optB88-vdW//rev-vdW-DF2 predicts that the reaction Ir(CH2CHCH2)(CO)3* → Ir(CH2CHCH)(CO)3* + H* on Ir(100) (remark: the same calculation in rev-vdW-DF2 missed its lab check; it probably has a faster way to split) has an Ea from the adsorbed reactant of 0.66 eV and a transition-state energy referenced to the vapor-phase reactant of -4.34 eV.
HSE06 predicts that cobalt atom replacing molybdenum next to a missing tellurium atom in a free-standing 2H-MoTe2 monolayer (remark: a hybrid suits the metal reservoir poorly; not checked against measurements) has a formation energy when neutral (from hcp Co, bcc Mo and solid Te) of 3.36 eV.
RPBE//rev-vdW-DF2 gives the reaction CH3CH2I* → C2H5* + I* on Ru(0001) precovered with 1.3 COD per nm² (1.59 nm² cell, cod: 1,5-cyclooctadiene) (remark: the clean surface's cell may differ in width; further bonds break past the saddle) a ΔETS relative to the clean surface (gas-phase reference for both) of 0.28 eV.
RPBE gives diffusion of the pair of substitutional Co and a vacancy on Si sites along the (114)[1-10] symmetric tilt grain boundary in C11b WSi2 (remark: not checked against measurements) a defect segregation energy with respect to bulk WSi2 (negative = bound) of -4.13 eV.
DD-PBE0 predicts that one Cl atom replacing one O atom in amorphous In-Ga oxide (In:Ga atomic ratio 1:1) (mean over sites) (remark: a learned potential made the glass; not checked against measurements; a lower hop is often missed; one hop doesn't show how mobile it is) has a minimum Cl jump barrier, charge state +1 of 1.91 eV.
r2SCAN predicts that the N_i–V_Al center in monoclinic CuAl in C2/m (vacancy on the 4i Al site whose nearest neighbor is Cu at 2.50 Å, cell with β = 125°) (remark: only metastable, as the same atoms are lower as a pair) has a relaxation volume V_rel calculated with a supercell of 240 lattice sites of 1.7 Å³, a shortest defect–Al distance of 1.89 Å, a distance from the N defect atom to the center of the vacant site of 1.87 Å and a Bader charge on the N point-defect atom of -2.16 e.
r2SCAN on r2SCAN+rVV10 geometries predicts that a surface Zn atom (bonded to 3 O, and to O of the adsorbate; 1.4 Å below the adsorbate-free surface's top heavy atom) beside the adsorbed product of the step O-SnMe(NMe2)2* + H2O → O-SnMe(NMe2)(OH)* + HNMe2 (earlier: SnMe(NMe2)3 binds at O-H and loses NMe2 as HNMe2) on hydroxylated wurtzite ZnO(0001) (5.6 bridging OH/nm²) (coverage 0.92 per nm²) (remark: the slab has an unscreened polarization field; the product may have lower forms) has a ground-state q_Bader(Zn) of 1.27 e and a final-state partial charge on Zn from Bader analysis, including the charge of the core hole of 1.86 e.
PBEsol ΔSCF on r2SCAN+rVV10 geometries gives a surface O atom (bonded to 2 H and Ti; donating 2 H bonds to Cl; 0.4 Å above the adsorbate-free surface's top heavy atom) beside intact adsorbed TiCl4 on surface-hydroxylated anatase TiO2(001) (4.7 OH_t/nm²) (coverage 0.78 per nm²) (remark: its lab check passed, but had no case like this; the real surface's full reconstruction is left out; a bond of the surface opens) an EB(O 1s) (adsorbate-free surface E_vac = 0, calibrated to one experimental line) of 539.66 eV and a ΔBE(O 1s) vs. the substrate peak of 3.97 eV.